Computed values

compound & space group & system & method & remark & surface energy γ [J/m2] \\
\hline
As$_{2}$CuPdSr$_{2}$(11$\bar{2}$0) & P$\bar{6}$m2 & 6.3 Å film & PBEsol & - & 1.08 \\
VMo8 & I4/mmm & (110) surface, 13.2 Å film & LDA (VWN) & doubtful: it includes the strain energy of another functional's geometry & 3.17 \\
AlCuFeTi(110) & F$\bar{4}$3m & 12.4 Å film & LDA & doubtful: it includes the strain energy of another functional's geometry & 2.25 \\
Ag$_{2}$AuBa$_{4}$(110) & C2/m & 13.8 Å film & HSEsol & doubtful: it includes the strain energy of another functional's geometry & 0.51 \\